Calculated properties

[PBE0] B2 KH, +1.2% biaxial strain in the (001) plane: energy relative to the unstrained structure = 0.904 meV per atom, direction-averaged in-plane stress σip (positive for tension) = 0.603 GPa
[rVV10] HfW4S10 in C2/m: lowest q = 0 optical phonon frequency ν_opt (minus sign if imaginary) = 43.96 cm-1
[HSE06] BeHg2Zn2Se5 in I-4m2, +2.4% uniaxial strain along [100], other dimensions held: lowest q = 0 optical phonon frequency ν_opt (minus sign if imaginary) = 27.18 cm-1
[r2SCAN] TaNiPtZn in F222: average DOS within approximately ±0.4 eV of the Fermi level = 0.683 states/eV per atom, largest normal-mode wavenumber at the simulation cell's Brillouin-zone center = 227.6 cm-1
[mBEEF] AuAsO4 in I-4: volume per atom = 14 Å^3/atom
[MACE-MPA-0 (machine-learned potential)] Ru4C2SSe in P-6m2 (remark: without LO-TO splitting): highest phonon wavenumber at q = 0 (without LO–TO splitting) = 282 cm-1
[r2SCAN] InScAl3N5 in R3m, -1.2% uniaxial strain along [0001]: energy relative to the unstrained structure = 1.870 meV per atom, stress along the uniaxial loading direction (positive for tension) = -4.079 GPa
[r2SCAN] ZnGeO3 in Amm2, +1.6% uniaxial strain along [010]: energy relative to the unstrained structure = 2.355 meV per atom, stress along the uniaxial loading direction (positive for tension) = 3.344 GPa
[AM05] TiNbGaAl in Pmmm, -1% biaxial strain in the (100) plane: computed band gap = 0.0 eV
[HSE03] AgMgBi in F-43m, at 3 GPa (remark: without LO-TO splitting): highest phonon wavenumber at q = 0 (without LO–TO splitting) = 170 cm-1
[LDA] ZnSn4SeTe4 in I4mm: volume per atom = 28 Å^3/atom
[HSE06] RaCaBr4 in C2/m: volume per atom = 36 Å^3/atom